Computed values

Task: estimate the SevenNet-l3i5 (machine-learned potential) result for OsFeSb3As [Pm, no. 6] ([010] axis strained uniaxially by -1.5%).
Answer: atomic volume 19 Å³ per atom